Simulation summary

gaseous Ga(NH2), name: amidogallium / ωB97M-V//ωB97X-D3(BJ) / change in the cation's energy on relaxing from the neutral's geometry: -0.60 eV